First-principles data

When CH4_ad → CH3_ad + H_ad on δ-Ni2Si (100) (Ni-terminated, axes b < a < c) is calculated with harmonic transition-state theory on RPBE//rev-vdW-DF2, the log10 of the forward rate coefficient in s⁻¹ at 200 °C is 3.6, the log10 of the forward rate coefficient in s⁻¹ at 300 °C is 5.0, the log10 of the forward rate coefficient in s⁻¹ at 400 °C is 6.1, the lg(k_rev/s⁻¹) at 300 °C, site-normalised, unit coverages is 10.2 and the log10 of the reactive sticking probability at 300 °C is -9.5.
We ran r2SCAN on r2SCAN+rVV10 geometries on Ga substituting for Al at the 180° domain wall on (21-30) in wurtzite AlN (IDB* inversion domain boundary, kinks every 2½ unit cells, wall step by motion of these kinks, defect charge 0, 1 defect per 123 Å² of wall) (remark: not checked against measurements) and found that its binding energy between defect and domain wall, E_b > 0 for attraction is 0.002 eV and its magnitude of the defect energy difference between the two domains is 0.000 eV.
When As on O's site in wurtzite BeO [P63mc] (charge -1, no free-carrier scattering, 1e20 defects/cm³, 300 K, relaxation-time approximation) is calculated with HSE06 (partly with r2SCAN force constants) + T-matrix and Boltzmann transport (remark: the same calculation in r2SCAN missed its lab check on dopants that give free carriers; the defect's scattering is probably a little low; the change in the bonds probably reaches beyond the atoms calculated), the vibrational frequency below which modes carry 50% of the phonon heat flux is 9.5 THz and the phonon mean free path Λ corresponding to a normalized cumulative thermal conductivity of 50% is 34 nm.
When the abstraction reaction SiH2Cl2 + CH3 → SiH2Cl + CH3Cl in the gas phase is calculated with transition-state theory with Eckart tunneling on ωB97M-V//ωB97X-D3(BJ), the log10(k_∞/k_coll) at 100 °C is -22.4, the log10(k_∞/k_coll) at 200 °C is -18.3, the log10(k_∞/k_coll) at 300 °C is -15.5 and the log10(k_∞/k_coll) at 400 °C is -13.6.